First-principles data

PBEsol run on In₄N₃Br₂Cl (Cm) finished: ρ = 5.342 g/cc, mean NN distance = 2.246 Å, a-axis length = 14.48 Å, b lattice parameter = 3.798 Å, unit cell dimension c = 8.122 Å, angle β between the conventional lattice vectors a and c = 104.2 °
PBE run on Sc₄InAlBN₇ (Cm) finished: ρ = 4.559 g/cc, mean NN distance = 1.970 Å, a-axis length = 13.73 Å, b lattice parameter = 3.072 Å, unit cell dimension c = 8.099 Å, angle β between the conventional lattice vectors a and c = 113.4 °
PBE run on defect chalcopyrite CdGa2Se4 (I-4) finished: ρ = 4.988 g/cc, mean NN distance = 2.488 Å, a-axis length = 5.867 Å, unit cell dimension c = 10.98 Å, average distance between Ga and its 4 nearest neighbours = 2.455 Å [observed: density = 5.326 g/cm³ (X-ray diffraction), a = 5.73 Å (thiogallate type (defect chalcopyrite))]
PBE run on Ti₃SnO₈ (R3̄) finished: ρ = 5.297 g/cc, mean NN distance = 1.997 Å, a-axis length = 7.062 Å, unit cell dimension c = 8.500 Å, average distance between Sn and its 6 nearest neighbours = 2.111 Å, average distance between Ti and its 6 nearest neighbours = 2.002 Å
PBEsol run on Hf₂TiSnO₈ (Immm) finished: ρ = 7.623 g/cc, mean NN distance = 2.006 Å, a-axis length = 6.300 Å, b lattice parameter = 6.684 Å, unit cell dimension c = 6.740 Å, average distance between Ti and its 6 nearest neighbours = 1.982 Å
PBEsol run on Mg₅Au₂Zn₅ (Pm) finished: ρ = 6.548 g/cc, mean NN distance = 2.741 Å, a-axis length = 5.294 Å, b lattice parameter = 3.002 Å, unit cell dimension c = 13.44 Å, angle β between the conventional lattice vectors a and c = 90.35 °
r2SCAN run on Si₂GeO₆ (C222) finished: ρ = 2.856 g/cc, mean NN distance = 1.623 Å, a-axis length = 5.119 Å, b lattice parameter = 9.024 Å, unit cell dimension c = 5.658 Å, average distance between Si and its 4 nearest neighbours = 1.610 Å
PBE run on ZrNbB₄ (Pmmm) finished: ρ = 6.450 g/cc, mean NN distance = 2.028 Å, average distance between Zr and its 12 nearest neighbours = 2.504 Å, average distance between Nb and its 12 nearest neighbours = 2.489 Å
PBEsol run on HfZrSnGeO₈ (Pm) finished: ρ = 6.976 g/cc, mean NN distance = 1.997 Å, a-axis length = 4.711 Å, b lattice parameter = 3.152 Å, unit cell dimension c = 9.442 Å, angle β between the conventional lattice vectors a and c = 90.70 °
r2SCAN run on MgSnSiO₅ (Amm2) finished: ρ = 4.693 g/cc, mean NN distance = 1.862 Å, a-axis length = 9.824 Å, b lattice parameter = 3.707 Å, unit cell dimension c = 9.758 Å, average distance between Si and its 6 nearest neighbours = 1.848 Å
r2SCAN run on V5CrSi2 (P-4m2) finished: ρ = 6.017 g/cc, mean NN distance = 2.385 Å, a-axis length = 4.634 Å, unit cell dimension c = 4.664 Å, average distance between V and its 14 nearest neighbours = 2.699 Å, average distance between Cr and its 14 nearest neighbours = 2.695 Å
PBE run on SnSiC₂ (Imm2) finished: ρ = 4.793 g/cc, mean NN distance = 1.781 Å, a-axis length = 3.217 Å, b lattice parameter = 11.09 Å, unit cell dimension c = 6.633 Å, average distance between C and its 4 nearest neighbours = 1.954 Å
r2SCAN run on LuScOs₄ (P6₃mc) finished: ρ = 16.03 g/cc, mean NN distance = 2.714 Å, a-axis length = 5.198 Å, unit cell dimension c = 8.686 Å, average distance between Lu and its 16 nearest neighbours = 3.101 Å, average distance between Sc and its 16 nearest neighbours = 3.101 Å
PBEsol run on Be3Zn3Se3Te2S (P31m) finished: ρ = 4.971 g/cc, mean NN distance = 2.298 Å, a-axis length = 6.704 Å, unit cell dimension c = 6.413 Å, average distance between Te and its 4 nearest neighbours = 2.516 Å, average distance between S and its 4 nearest neighbours = 2.242 Å
PBE run on ScInAl₂O₆ (Imm2) finished: ρ = 5.104 g/cc, mean NN distance = 1.946 Å, a-axis length = 5.250 Å, b lattice parameter = 7.570 Å, unit cell dimension c = 5.072 Å, average distance between In and its 5 nearest neighbours = 2.190 Å
PBEsol run on HfSi2N4 (I-42d) finished: ρ = 6.652 g/cc, mean NN distance = 1.792 Å, a-axis length = 7.098 Å, unit cell dimension c = 5.762 Å, average distance between Hf and its 4 nearest neighbours = 2.118 Å
PBE run on InGa₃Sb₃As (Amm2) finished: ρ = 5.316 g/cc, mean NN distance = 2.619 Å, a-axis length = 4.392 Å, b lattice parameter = 8.761 Å, unit cell dimension c = 12.41 Å, average distance between Sb and its 4 nearest neighbours = 2.713 Å
PBEsol run on InGaAl₃B₃N₈ (Pm) finished: ρ = 4.606 g/cc, mean NN distance = 1.715 Å, a-axis length = 5.262 Å, b lattice parameter = 2.934 Å, unit cell dimension c = 9.573 Å, angle β between the conventional lattice vectors a and c = 90.29 °
PBEsol run on Zn₆Te₃S₂Se (P4̄m2) finished: ρ = 5.316 g/cc, mean NN distance = 2.453 Å, a-axis length = 4.084 Å, unit cell dimension c = 17.20 Å, average distance between S and its 4 nearest neighbours = 2.382 Å, average distance between Te and its 4 nearest neighbours = 2.588 Å
PBEsol run on Mg₃SeO₆ (R3̄) finished: ρ = 4.014 g/cc, mean NN distance = 1.878 Å, a-axis length = 8.396 Å, unit cell dimension c = 10.08 Å, average distance between Se and its 6 nearest neighbours = 1.813 Å
PBEsol run on In2Ga2AsN3 (Fmm2) finished: ρ = 6.404 g/cc, mean NN distance = 2.085 Å, a-axis length = 7.018 Å, b lattice parameter = 7.223 Å, unit cell dimension c = 9.945 Å, average distance between N and its 4 nearest neighbours = 2.103 Å
PBE run on La₄TeS₃O₄ (Cm) finished: ρ = 5.634 g/cc, mean NN distance = 2.354 Å, a-axis length = 6.037 Å, b lattice parameter = 13.59 Å, unit cell dimension c = 6.061 Å, angle β between the conventional lattice vectors a and c = 90.16 °
r2SCAN run on β-quartz GeO₂ finished: ρ = 3.527 g/cc, mean NN distance = 1.731 Å, a-axis length = 5.373 Å, unit cell dimension c = 5.910 Å, average distance between Ge and its 4 nearest neighbours = 1.731 Å [observed: GeO2 (amorphous): density = 3.604 g/cm³]
r2SCAN run on CsRb6Na5O12 (Pmm2) finished: ρ = 3.501 g/cc, mean NN distance = 2.080 Å, a-axis length = 3.870 Å, b lattice parameter = 5.690 Å, unit cell dimension c = 20.52 Å, average distance between Cs and its 6 nearest neighbours = 2.853 Å
PBE run on SnGeSi₂O₈ (P1) finished: ρ = 2.538 g/cc, mean NN distance = 1.687 Å, a-axis length = 5.196 Å, b lattice parameter = 7.305 Å, unit cell dimension c = 7.476 Å, average distance between Ge and its 4 nearest neighbours = 1.761 Å
PBE run on Ti₂NbVO₈ (C222) finished: ρ = 4.229 g/cc, mean NN distance = 1.965 Å, a-axis length = 5.447 Å, b lattice parameter = 9.733 Å, unit cell dimension c = 5.446 Å, average distance between V and its 6 nearest neighbours = 1.988 Å
PBEsol run on HfTiNb₄Mn₂P₄ (Pm) finished: ρ = 8.067 g/cc, mean NN distance = 2.449 Å, a-axis length = 6.448 Å, b lattice parameter = 3.446 Å, unit cell dimension c = 7.704 Å, angle β between the conventional lattice vectors a and c = 90.41 °
PBE run on Ta₂V₂C₃N (Fmm2) finished: ρ = 10.29 g/cc, mean NN distance = 2.161 Å, a-axis length = 5.572 Å, b lattice parameter = 5.899 Å, unit cell dimension c = 10.09 Å, average distance between N and its 6 nearest neighbours = 2.191 Å
PBEsol run on CoAsS (P213) finished: ρ = 6.631 g/cc, mean NN distance = 2.266 Å, a-axis length = 5.498 Å, average distance between As and its 4 nearest neighbours = 2.325 Å [observed: density = 6330 kg/m³ (cobaltite), a = 5.56 Å (F0_1 (cobaltite/ullmannite group, listed as F1))]
PBE run on GaAlIn₂O₆ (Cm) finished: ρ = 5.832 g/cc, mean NN distance = 1.956 Å, a-axis length = 12.32 Å, b lattice parameter = 3.162 Å, unit cell dimension c = 6.429 Å, angle β between the conventional lattice vectors a and c = 106.2 °
PBE run on corundum-type Ti2O3 (R-3c) finished: ρ = 4.520 g/cc, mean NN distance = 2.023 Å, a-axis length = 5.107 Å, unit cell dimension c = 14.03 Å, average distance between Ti and its 6 nearest neighbours = 2.052 Å [observed: density = 4.53 g/cm³ (298 K), a = 5.148, c = 13.63 Å (corundum type)]
PBEsol run on Sc₂GaAl₃N₆ (C2/m) finished: ρ = 4.750 g/cc, mean NN distance = 2.071 Å, a-axis length = 5.173 Å, b lattice parameter = 8.968 Å, unit cell dimension c = 5.183 Å, angle β between the conventional lattice vectors a and c = 109.3 °